Calculated properties

Compound & System & Functional & Remark & Result \\
\hline
scandium-doped wurtzite GaN (16.7% of cation sites) & (0001) film, -2% biaxial strain, one Ga$_{40}$Sc$_{8}$N$_{48}$ SQS, lowest-barrier unconstrained switching path found, 48 f.u. & GGA-PBEsol & not checked against measurements & switching barrier 106.9 meV per formula unit \\
gallium-doped wurtzite Al$_{0.75}$Sc$_{0.25}$N (8.33% of cation sites) & ε = -2% (biaxial), (0001) film, Al$_{32}$Sc$_{12}$Ga$_{4}$N$_{48}$ SQS supercell, collective wurtzite-to-wurtzite inversion via the layered-hexagonal geometry & DFT-LDA & not checked against measurements & switching barrier 426.2 meV per formula unit; energy of the reversed state relative to the start, with the dopants left in place 4.8 meV per formula unit \\
polar orthorhombic (Pca21) Hf0.5Zr0.5O2 with Sc on 6.25% of the cation sites and compensating vacancies on 1.56% of the O sites & (111) film at +3% biaxial strain, one quasi-random Hf15Zr15Sc2O63 cell, lowest unconstrained path found for polarization reversal in 32 formula units & r²SCAN & not checked against measurements & switching barrier 12.7 meV per formula unit \\
polar orthorhombic (Pca21) Hf0.5Zr0.5O2 with S on 3.12% of the anion sites & fully relaxed at zero stress, one Hf$_{16}$Zr$_{16}$O$_{62}$S$_{2}$ special quasirandom structure, uniform switching path that exchanges the polar and spacer layers & HSE06 on r2SCAN+rVV10 geometries & not checked against measurements & switching barrier 63.3 meV per formula unit \\